Calculated properties

Within r²SCAN with spin–orbit coupling, V4CrGa (C2/m) is found to have a magnetocrystalline anisotropy constant of 0.12 MJ/m³ and a magneto-crystalline anisotropy energy E$_{MCA}$ of 0.013 meV per magnetic atom.

Within r²SCAN with spin–orbit coupling, RbMgVCl$_6$ (C2, #5) is found to have a magnetocrystalline anisotropy constant of 0.0014 MJ/m³ and a magneto-crystalline anisotropy energy E$_{MCA}$ of 0.0022 meV per magnetic atom.

Within r²SCAN with spin–orbit coupling, Ba3CaRu2O9 (P63/mmc) is found to have a magnetocrystalline anisotropy constant of 0.19 MJ/m³.

Within r²SCAN with spin–orbit coupling, TiFe6P4 (P-6m2) is found to have a magnetocrystalline anisotropy constant of -0.11 MJ/m³ and a magneto-crystalline anisotropy energy E$_{MCA}$ of -0.015 meV per magnetic atom.

Within r²SCAN with spin–orbit coupling, CaCo$_2$Si (R-3m, #166) is found to have a magnetocrystalline anisotropy constant of -0.65 MJ/m³.

Within r²SCAN with spin–orbit coupling, PdV2S4 (P-1) is found to have a magnetocrystalline anisotropy constant of 0.24 MJ/m³ and a magneto-crystalline anisotropy energy E$_{MCA}$ of 0.090 meV per magnetic atom.

MnRhAu2 (P4/mmm) was studied in r²SCAN with spin–orbit coupling, where its magnetocrystalline anisotropy constant equals 0.059 MJ/m³ and its magneto-crystalline anisotropy energy E$_{MCA}$ equals 0.023 meV per magnetic atom.

Within r²SCAN with spin–orbit coupling, MnAu$_3$ (I4/mmm, #139) is found to have a magnetocrystalline anisotropy constant of 0.12 MJ/m³ and a magneto-crystalline anisotropy energy E$_{MCA}$ of 0.051 meV per magnetic atom.

Within r²SCAN with spin–orbit coupling, Y$_2$MnNi$_4$Ge$_3$ (P-4m2, #115) is found to have a magnetocrystalline anisotropy constant of 0.046 MJ/m³ and a magneto-crystalline anisotropy energy E$_{MCA}$ of 0.045 meV per magnetic atom.

Within r²SCAN with spin–orbit coupling, ScIn$_2$VO$_6$ (R3, #146) is found to have a magnetocrystalline anisotropy constant of -0.14 MJ/m³ and a magneto-crystalline anisotropy energy E$_{MCA}$ of -0.10 meV per magnetic atom.

Within r²SCAN with spin–orbit coupling, MgTiCoPt (F-43m, #216) is found to have a magnetocrystalline anisotropy constant of -1.32 MJ/m³ and a magneto-crystalline anisotropy energy E$_{MCA}$ of -0.48 meV per magnetic atom.

Within r²SCAN with spin–orbit coupling, Fe$_4$Zn (I4/m, #87) is found to have a magnetocrystalline anisotropy constant of -1.30 MJ/m³ and a magneto-crystalline anisotropy energy E$_{MCA}$ of -0.12 meV per magnetic atom.

Within r²SCAN with spin–orbit coupling, Hf$_3$Zr$_3$CrBi$_2$ (P-62m, #189) is found to have a magnetocrystalline anisotropy constant of 0.21 MJ/m³ and a magneto-crystalline anisotropy energy E$_{MCA}$ of 0.27 meV per magnetic atom.

Within r²SCAN with spin–orbit coupling, MnSbTe$_4$ (C2/m, #12) is found to have a magnetocrystalline anisotropy constant of 1.25 MJ/m³.

Fe2Ni9Sb (P4/mmm) was studied in r²SCAN with spin–orbit coupling, where its magnetocrystalline anisotropy constant equals -0.78 MJ/m³ and its magneto-crystalline anisotropy energy E$_{MCA}$ equals -0.067 meV per magnetic atom.

Within r²SCAN with spin–orbit coupling, MgMn$_2$I$_6$ (C2/m, #12) is found to have a magnetocrystalline anisotropy constant of 0.0097 MJ/m³ and a magneto-crystalline anisotropy energy E$_{MCA}$ of 0.0093 meV per magnetic atom.

Within r²SCAN with spin–orbit coupling, Na$_2$VBr$_2$Cl$_2$ (Cmmm, #65) is found to have a magnetocrystalline anisotropy constant of 0.033 MJ/m³ and a magneto-crystalline anisotropy energy E$_{MCA}$ of 0.035 meV per magnetic atom.

NaVSi$_2$O$_6$ (C2/c, #15) was studied in r²SCAN with spin–orbit coupling, where its magnetocrystalline anisotropy constant equals 0.0059 MJ/m³ and its magneto-crystalline anisotropy energy E$_{MCA}$ equals 0.0039 meV per magnetic atom.

Within r²SCAN with spin–orbit coupling, YCoNi$_2$ (R-3m, #166) is found to have a magnetocrystalline anisotropy constant of 0.20 MJ/m³ and a magneto-crystalline anisotropy energy E$_{MCA}$ of 0.072 meV per magnetic atom.

Within r²SCAN with spin–orbit coupling, YFe$_2$In (Pmma, #51) is found to have a magnetocrystalline anisotropy constant of 0.88 MJ/m³, a magneto-crystalline anisotropy energy E$_{MCA}$ of 0.21 meV per magnetic atom, a μ₀H_K of 3.2 T, a hardness parameter κ of 1.50 and a theoretical maximum energy product of 98 kJ/m³.

Within r²SCAN with spin–orbit coupling, CaY$_2$Ni$_9$ (R3m, #160) is found to have a magnetocrystalline anisotropy constant of -0.028 MJ/m³ and a magneto-crystalline anisotropy energy E$_{MCA}$ of -0.0037 meV per magnetic atom.

Sr$_2$Eu(PO$_4$)$_2$ (R-3m, #166) was studied in r²SCAN with spin–orbit coupling, where its magnetocrystalline anisotropy constant equals 0.047 MJ/m³ and its magneto-crystalline anisotropy energy E$_{MCA}$ equals 0.048 meV per magnetic atom.

Ca$_2$MgMn$_2$O$_8$·2H$_2$O (P-1, #2) was studied in r²SCAN with spin–orbit coupling, where its magnetocrystalline anisotropy constant equals 0.0094 MJ/m³ and its magneto-crystalline anisotropy energy E$_{MCA}$ equals 0.0057 meV per magnetic atom.

Within r²SCAN with spin–orbit coupling, Fe$_3$Ni$_2$ (P4/mmm, #123) is found to have a magnetocrystalline anisotropy constant of 0.098 MJ/m³, a magneto-crystalline anisotropy energy E$_{MCA}$ of 0.0070 meV per magnetic atom, a μ₀H_K of 0.12 T, a hardness parameter κ of 0.18 and a theoretical maximum energy product of 185 kJ/m³. Experimentally, Ni0.4Fe0.6 (alloy, Fm-3m) has a magnetic anisotropy constant of 0.001 MJ/m³ (single crystal, 298 K, nominal composition).